Crystal  Space group  observed  Functional  Result
CaGaF5  C2/c  -  HSE06  theoretical least direct gap 8.52 eV
GaSeCl  Pnnm  GaSeCl (phase not stated): density = 3.54 g/cm³  HSE06+D3  theoretical least direct gap 3.75 eV; density 4.15 g/cm³; energy above competing phases -33 meV/atom
LiHCl2  Pmn21  -  HSE06  theoretical least direct gap 7.51 eV
Li2BePCl  P4/nmm  -  HSE06  theoretical least direct gap 2.20 eV
Y3Sb5O12  I-43m  -  HSE06  theoretical least direct gap 4.21 eV
BaCaCdBiAs  Cmc21  -  HSE06  theoretical least direct gap 0.76 eV; density 5.92 g/cm³; energy above competing phases 17 meV/atom
KAgC2N2  P-31c  density = 2.364 g/cm³ (trigonal (F5_10))  HSE06  theoretical least direct gap 4.34 eV; density 2.27 g/cm³; energy above competing phases 183 meV/atom
CaNaSb  Pnma  -  r2SCAN+rVV10  theoretical least direct gap 1.60 eV